Simulation summary

At the r2SCAN meta-GGA level, ScBC (Cmcm) shows a bulk modulus B_0 of 155 GPa. At the r2SCAN meta-GGA level, Sc2GeTe4 (C2/m) shows a ΔE_f of -1.00 eV atom⁻¹. At the r2SCAN meta-GGA level, Co4Fe3 (I4/mmm) shows a magnetization μ_0M (r2SCAN) of 2.36 T, a self-consistent anisotropy field B_a at the r2SCAN level of -0.2 T, a theoretical limit of the maximum energy product (self-consistent r2SCAN) of 0 kJ/m³ and a dimensionless magnetic hardness calculated self-consistently with r²SCAN of 0.00. According to G₀W₀@r2SCAN, before the exciton, SnMgLa2O6 (P21/c) has a calculated G₀W₀ quasiparticle gap (excitonic effects neglected) of 6.58 eV. At the HSE06 hybrid DFT level, V2Si2O7 (P-1) shows an atomic volume of 10.7 Å3/atom. At the r2SCAN+U level, FeTiO3 (P-1) (plane: (0 0 1), along: 1 1 0) shows an ideal shear strength of 1.5 GPa and a shear strain at maximum shear stress of 3 %. At the r2SCAN meta-GGA level, Al2Zn3Se6 (R3) shows a modulus of rigidity (G) of 26 GPa and an elastic modulus of 66 GPa. At the r2SCAN meta-GGA level, Y3Gd5O12 (I212121) shows a modulus of rigidity (G) of 61 GPa and an elastic modulus of 161 GPa. According to r2SCAN+rVV10, rock-salt NaF (Fm-3m) has a bulk modulus B_0 of 57 GPa. In experiments on it, the bulk modulus is 46.5 GPa (NaCl structure, 298 K, adiabatic). At the r2SCAN meta-GGA level, BeTa4B3 (Pmm2) shows a bulk modulus B_0 of 275 GPa. At the HSE06 hybrid DFT level, Sr2Ca2As2O (I4/mmm) shows a calculated minimum vertical gap between the valence and conduction bands of 1.77 eV. At the r2SCAN meta-GGA level, CuCoHf2Ge2 (Pmc21) (spin polarization neglected) shows a calculated density of 11.28 g/cm3, a cohesive energy per atom of 5.42 eV atom⁻¹ and a density of states at the Fermi level of 0.137 per eV per atom. According to r2SCAN meta-GGA, ZnGaPS (R3m) has a modulus of rigidity (G) of 47 GPa and an elastic modulus of 118 GPa. According to DFT (PBEsol), Ni4CaB (P6/mmm) has a calculated density of 6.57 g/cm3, an energy relative to competing phases of -7 meV atom⁻¹ and a density of states at the Fermi level of 0.50 per eV per atom. At the r2SCAN meta-GGA level, Y2Te5 (Cmcm) shows a net magnetization of 0.00 Bohr magnetons per atom. At the r2SCAN meta-GGA level, Al3PtNi2 (P4/mmm) shows an atomic volume of 12.6 Å3/atom. At the r2SCAN meta-GGA level, TlY (Cmcm) (spin polarization neglected) shows a ΔE_f of -0.48 eV atom⁻¹. At the r2SCAN meta-GGA level, the (112) surface of Ca3Pd7As4 (C2/m) shows a work function Φ of 4.09 eV. According to r2SCAN meta-GGA, Y3GeSe2 (Immm) has a modulus of rigidity (G) of 51 GPa and an elastic modulus of 126 GPa. At the HSE06 fit to orders, Monte Carlo level, FeMnYO5 (Pbam) (transition: Curie) shows a T_C (HSE06, energy mapping) of 111 K. At the r2SCAN+U level, VMgF5 (C2/c) shows a largest altermagnetic band splitting of 0.02 eV, an average altermagnetic spin splitting of 0.006 eV and an energy of the lowest non-altermagnetic order relative to the lowest altermagnetic order of 0.0 meV per magnetic atom. According to r2SCAN meta-GGA, Ga4Ir4Ba3 (I-43m) has a calculated density of 9.86 g/cm3, an energy relative to competing phases of 54 meV atom⁻¹, a cohesive energy per atom of 4.73 eV atom⁻¹ and a density of states at the Fermi level of 0.82 per eV per atom. At the r2SCAN meta-GGA level, FeHfGe (P-62m) shows an atomic volume of 15.5 Å3/atom. At the r2SCAN+DMFT at 300 K with a fixed double counting, paramagnetic level, orthorhombic NiTiSi (double counting: fixed, bands: r2scan, kelvin: 300) shows an E_g (DMFT, paramagnetic) of 0.0 eV, a m*/m_band (DMFT) of 1.20, a DMFT Sommerfeld coefficient per mole of formula units of 0.7 mJ/(mol K²), a largest PM-state long-lived site magnetic moment along one axis calculated with DMFT of 0.10 μB and a max. local √⟨m_z²⟩ (DMFT) of 1.60 μB. At the the RPA on the bulk modulus (on r2SCAN's orbitals) level, Li3Au2In3 (R3m) shows a B_0 (RPA) of 68.9 GPa. According to HSE06 hybrid DFT, K3HSe2O8 (C2/c) has a calculated minimum vertical gap between the valence and conduction bands of 5.92 eV. At the r2SCAN meta-GGA level, Ga2Sr5 (C2/c) shows a net magnetization of 0.00 Bohr magnetons per atom. According to r2SCAN meta-GGA, V5TaC3(001) (C2/m) has a surface energy σ of 2.82 J m-2. According to the RPA on formation and cohesion (on r2SCAN's orbitals), AsSeI (P21/c) has a cohesive energy in the random-phase approximation of 2.31 eV atom⁻¹ and an energy of formation from the elements within the RPA of -0.187 eV atom⁻¹. According to r2SCAN+rVV10, In3CuSb2Te2 (P-4m2) has an atomic volume of 32.2 Å3/atom. According to HSE06 hybrid DFT, SnBa2S4 (P21/c) has a calculated minimum vertical gap between the valence and conduction bands of 3.06 eV, a calculated density of 4.22 g/cm3 and an energy relative to competing phases of -8 meV atom⁻¹. In experiments on it, the density is 4.09 g/cm³ (α, monoclinic, directly measured density). At the r2SCAN meta-GGA level, the (001) surface of Ba4Nb4O11 (P4/mmm) shows a surface energy σ of 1.06 J m-2.